Li$_6$Cl$_4$IBr in Cmmm was studied in PBEsol, where its mean distance from I to its 6 nearest neighbours equals 2.730 Å.